Computed values

According to rSCAN, NaAlTe2 (C2, no. 5) has a directional harmonic mean hole mass ⟨1/m_h*⟩⁻¹ of 1.185 m_e. According to PBEsol, ZnInAlSe3S (P1) has a directional harmonic mean hole mass ⟨1/m_h*⟩⁻¹ of 0.345 m_e, a Hill-averaged shear modulus G_H of 21.74 GPa, a Hill Young's modulus E_H of 54.88 GPa, a maximum zone-centre vibrational frequency of the computational cell of 411.8 cm^-1, a mixing energy relative to ZnInAlS4 and ZnInAlSe4 in the I-4 structure of 2.698 meV/atom and a Hill-averaged Poisson ratio of 0.262.